Calculated properties

Compound & Case & Method & Remark & Result \\
\hline
an isolated pair of neutral S and Ca atoms & lowest electronic state found, spin-unrestricted & scalar-relativistic r2SCAN & spin-contaminated, so the true ground state's may differ & number of spin-up minus spin-down electrons with the atoms 0.8 Å apart 2 \\
an isolated pair of neutral Li and Ar atoms & lowest electronic state found, spin-unrestricted & scalar-relativistic MP2 & unlike r2SCAN's & number of spin-up minus spin-down electrons with the atoms 0.05 Å apart 1; number of spin-up minus spin-down electrons with the atoms 0.07 Å apart 1; number of spin-up minus spin-down electrons with the atoms 0.125 Å apart 1 \\
isolated system of one neutral cobalt atom and one neutral antimony atom & lowest electronic state found, unrestricted calculation & scalar-relativistic r2SCAN & - & number of spin-up minus spin-down electrons with the atoms 1.3 Å apart 2; number of spin-up minus spin-down electrons with the atoms 1.4 Å apart 2; number of spin-up minus spin-down electrons with the atoms 1.5 Å apart 0.00; number of spin-up minus spin-down electrons with the atoms 1.6 Å apart 2; number of spin-up minus spin-down electrons with the atoms 2.2 Å apart 4 \\
isolated neutral Ti–Ti atom pair & lowest electronic state found, unrestricted calculation & scalar-relativistic PBE0 & unlike r2SCAN's & number of spin-up minus spin-down electrons with the atoms 1 Å apart 2; number of spin-up minus spin-down electrons with the atoms 1.1 Å apart 2; number of spin-up minus spin-down electrons with the atoms 1.2 Å apart 2; number of spin-up minus spin-down electrons with the atoms 1.3 Å apart 2; number of spin-up minus spin-down electrons with the atoms 1.4 Å apart 2; number of spin-up minus spin-down electrons with the atoms 1.5 Å apart 2 \\
isolated system of one neutral fluorine atom and one neutral antimony atom & lowest electronic state found, unrestricted calculation & scalar-relativistic r2SCAN & - & number of spin-up minus spin-down electrons with the atoms 1.8 Å apart 2 \\
isolated system of one neutral boron atom and one neutral xenon atom & lowest electronic state found, unrestricted calculation & scalar-relativistic MP2 & unlike r2SCAN's & number of spin-up minus spin-down electrons with the atoms 1.2 Å apart 1; number of spin-up minus spin-down electrons with the atoms 1.3 Å apart 1; number of spin-up minus spin-down electrons with the atoms 1.4 Å apart 1; number of spin-up minus spin-down electrons with the atoms 1.5 Å apart 1; number of spin-up minus spin-down electrons with the atoms 1.6 Å apart 1 \\
isolated system of one neutral nickel atom and one neutral thallium atom & lowest electronic state found, unrestricted calculation & scalar-relativistic Hartree-Fock & unlike r2SCAN's & number of spin-up minus spin-down electrons with the atoms 0.8 Å apart 3; number of spin-up minus spin-down electrons with the atoms 1.2 Å apart 3; number of spin-up minus spin-down electrons with the atoms 1.3 Å apart 3; number of spin-up minus spin-down electrons with the atoms 1.4 Å apart 3; number of spin-up minus spin-down electrons with the atoms 1.5 Å apart 3; number of spin-up minus spin-down electrons with the atoms 1.6 Å apart 3 \\
an isolated pair of neutral Al and Sr atoms & lowest electronic state found, spin-unrestricted & scalar-relativistic Hartree-Fock & unlike r2SCAN's & number of spin-up minus spin-down electrons with the atoms 0.25 Å apart 3; number of spin-up minus spin-down electrons with the atoms 0.6 Å apart 5; number of spin-up minus spin-down electrons with the atoms 0.7 Å apart 5; number of spin-up minus spin-down electrons with the atoms 0.8 Å apart 5; number of spin-up minus spin-down electrons with the atoms 0.9 Å apart 5; number of spin-up minus spin-down electrons with the atoms 1.2 Å apart 3 \\
an isolated pair of neutral Ne and V atoms & lowest electronic state found, spin-unrestricted & scalar-relativistic PBE0 & unlike r2SCAN's & number of spin-up minus spin-down electrons with the atoms 1.3 Å apart 3; number of spin-up minus spin-down electrons with the atoms 1.4 Å apart 3 \\
an isolated pair of neutral Ni and Hg atoms & lowest electronic state found, spin-unrestricted & scalar-relativistic Hartree-Fock & unlike r2SCAN's & number of spin-up minus spin-down electrons with the atoms 0.45 Å apart 2; number of spin-up minus spin-down electrons with the atoms 1.2 Å apart 2; number of spin-up minus spin-down electrons with the atoms 1.6 Å apart 2; number of spin-up minus spin-down electrons with the atoms 1.8 Å apart 2 \\
isolated system of one neutral manganese atom and one neutral cobalt atom & lowest electronic state found, unrestricted calculation & scalar-relativistic MP2 & unlike r2SCAN's & number of spin-up minus spin-down electrons with the atoms 0.25 Å apart 2; number of spin-up minus spin-down electrons with the atoms 0.35 Å apart 0.00; number of spin-up minus spin-down electrons with the atoms 0.9 Å apart 4; number of spin-up minus spin-down electrons with the atoms 1.2 Å apart 0.00; number of spin-up minus spin-down electrons with the atoms 1.3 Å apart 0.00; number of spin-up minus spin-down electrons with the atoms 2 Å apart 8 \\
isolated system of one neutral cadmium atom and one neutral lanthanum atom & lowest electronic state found, unrestricted calculation & scalar-relativistic LDA & unlike r2SCAN's & number of spin-up minus spin-down electrons with the atoms 0.35 Å apart 1; number of spin-up minus spin-down electrons with the atoms 0.6 Å apart 3; number of spin-up minus spin-down electrons with the atoms 1 Å apart 3; number of spin-up minus spin-down electrons with the atoms 1.5 Å apart 1; number of spin-up minus spin-down electrons with the atoms 1.6 Å apart 1 \\
an isolated pair of neutral Be and Rb atoms & lowest electronic state found, spin-unrestricted & scalar-relativistic LDA & unlike r2SCAN's & number of spin-up minus spin-down electrons with the atoms 0.8 Å apart 1; number of spin-up minus spin-down electrons with the atoms 1.1 Å apart 1; number of spin-up minus spin-down electrons with the atoms 1.2 Å apart 1; number of spin-up minus spin-down electrons with the atoms 1.3 Å apart 1; number of spin-up minus spin-down electrons with the atoms 1.4 Å apart 1; number of spin-up minus spin-down electrons with the atoms 1.5 Å apart 1 \\
isolated system of one neutral fluorine atom and one neutral manganese atom & lowest electronic state found, unrestricted calculation & scalar-relativistic r2SCAN & - & number of spin-up minus spin-down electrons with the atoms 0.125 Å apart 2; number of spin-up minus spin-down electrons with the atoms 0.2 Å apart 2; number of spin-up minus spin-down electrons with the atoms 0.25 Å apart 2; number of spin-up minus spin-down electrons with the atoms 0.3 Å apart 2; number of spin-up minus spin-down electrons with the atoms 0.35 Å apart 2; number of spin-up minus spin-down electrons with the atoms 0.4 Å apart 4 \\
isolated system of one neutral potassium atom and one neutral manganese atom & lowest electronic state found, unrestricted calculation & scalar-relativistic CCSD(T) & unlike r2SCAN's & number of spin-up minus spin-down electrons with the atoms 1.2 Å apart 2; number of spin-up minus spin-down electrons with the atoms 1.3 Å apart 2; number of spin-up minus spin-down electrons with the atoms 1.4 Å apart 2; number of spin-up minus spin-down electrons with the atoms 2.4 Å apart 6; number of spin-up minus spin-down electrons with the atoms 2.6 Å apart 6; number of spin-up minus spin-down electrons with the atoms 2.8 Å apart 6 \\
an isolated pair of neutral Sr and Ta atoms & lowest electronic state found, spin-unrestricted & scalar-relativistic MP2 & less sure, as one determinant describes the pair poorly; unlike r2SCAN's & number of spin-up minus spin-down electrons with the atoms 2.2 Å apart 1 \\
an isolated pair of neutral Ru and In atoms & lowest electronic state found, spin-unrestricted & scalar-relativistic Hartree-Fock & unlike r2SCAN's & number of spin-up minus spin-down electrons with the atoms 1.5 Å apart 3; number of spin-up minus spin-down electrons with the atoms 1.6 Å apart 3 \\
isolated system of one neutral lithium atom and one neutral silicon atom & lowest electronic state found, unrestricted calculation & scalar-relativistic r2SCAN & - & number of spin-up minus spin-down electrons with the atoms 0.25 Å apart 1; number of spin-up minus spin-down electrons with the atoms 0.3 Å apart 1; number of spin-up minus spin-down electrons with the atoms 0.35 Å apart 1; number of spin-up minus spin-down electrons with the atoms 0.4 Å apart 1; number of spin-up minus spin-down electrons with the atoms 0.45 Å apart 1; number of spin-up minus spin-down electrons with the atoms 0.5 Å apart 1 \\
isolated system of one neutral scandium atom and one neutral bromine atom & lowest electronic state found, unrestricted calculation & scalar-relativistic r2SCAN & - & number of spin-up minus spin-down electrons with the atoms 2 Å apart 2; number of spin-up minus spin-down electrons with the atoms 2.2 Å apart 2 \\
isolated system of one neutral phosphorus atom and one neutral rhenium atom & lowest electronic state found, unrestricted calculation & scalar-relativistic LDA & unlike r2SCAN's & number of spin-up minus spin-down electrons with the atoms 1.8 Å apart 2 \\
isolated system of one neutral scandium atom and one neutral manganese atom & lowest electronic state found, unrestricted calculation & scalar-relativistic Hartree-Fock & unlike r2SCAN's & number of spin-up minus spin-down electrons with the atoms 1.1 Å apart 2; number of spin-up minus spin-down electrons with the atoms 1.2 Å apart 2; number of spin-up minus spin-down electrons with the atoms 1.5 Å apart 4; number of spin-up minus spin-down electrons with the atoms 1.6 Å apart 4; number of spin-up minus spin-down electrons with the atoms 1.8 Å apart 4; number of spin-up minus spin-down electrons with the atoms 2 Å apart 4 \\
isolated system of one neutral silicon atom and one neutral manganese atom & lowest electronic state found, unrestricted calculation & scalar-relativistic LDA & unlike r2SCAN's & number of spin-up minus spin-down electrons with the atoms 1 Å apart 1 \\
an isolated pair of neutral H and Hg atoms & lowest electronic state found, spin-unrestricted & scalar-relativistic r2SCAN & - & number of spin-up minus spin-down electrons with the atoms 0.7 Å apart 1; number of spin-up minus spin-down electrons with the atoms 0.8 Å apart 1; number of spin-up minus spin-down electrons with the atoms 0.9 Å apart 1; number of spin-up minus spin-down electrons with the atoms 1 Å apart 1; number of spin-up minus spin-down electrons with the atoms 1.1 Å apart 1; number of spin-up minus spin-down electrons with the atoms 1.2 Å apart 1 \\
an isolated pair of neutral Mg and Ba atoms & lowest electronic state found, spin-unrestricted & scalar-relativistic r2SCAN & - & number of spin-up minus spin-down electrons with the atoms 2.2 Å apart 2; number of spin-up minus spin-down electrons with the atoms 2.4 Å apart 2; number of spin-up minus spin-down electrons with the atoms 2.6 Å apart 2; number of spin-up minus spin-down electrons with the atoms 2.8 Å apart 2; number of spin-up minus spin-down electrons with the atoms 3 Å apart 2; number of spin-up minus spin-down electrons with the atoms 3.25 Å apart 2 \\